DFT results

Crystal	Symmetry	Theory	Remark	Sr2Ga3–Sr2Al3 mixing energy (Cmcm endmembers as reference) [meV/atom]
Sr4Al3Ga3	Amm2	HSE06	doubtful: the cell and its end members may not have kept one structure	-3.069
orthorhombic ordered Sr2Al2.5Ga0.5	#38	PET-OMAD-S (machine-learned potential)	doubtful: the cell and its end members may not have kept one structure	-1.192